PBEsol run on Cr2AlC (space group R3m) finished: volume per atom = 11 Å^3/atom
HSE06 run on Mo3Pd (space group Pm-3n) finished: computed band gap = 0.0 eV
r2SCAN-L run on HfNi3 (space group Pmmn) finished: mean density of states in a window of roughly ±0.2 eV centred on E_F = 0.469 states/eV per atom
PBEsol+SOC run on Mn4PdPtNi4 (space group P4/m) finished: total magnetic moment per atom = 1.7 μB per atom
PBEsol run on InAlPAs (space group P3m1), +1.5% uniaxial strain along [1-100] finished: CBM effective mass = 0.10 mₑ
r2SCAN+D3(BJ) run on C2F6Hg2O6S2 (space group P-1), pressurized to 1.5 GPa finished: lowest q = 0 optical phonon frequency ν_opt (minus sign if imaginary) = 39.92 cm⁻¹
HSE06 run on BaSiO3 (space group R-3m), ε_biax = -1.5% in the (0001) plane finished: strain along the (0001) plane normal = 0.319 %
HSE06 run on In3Al2N4Sb (space group R3m), at 4.5 GPa finished: computed band gap = 0.0 eV